First-principles data

trigonal Fe2 Mn6 Nb3 Zr1 (P3m1, #156), (10-10) face by r2SCAN => surface energy 2.28 J/m2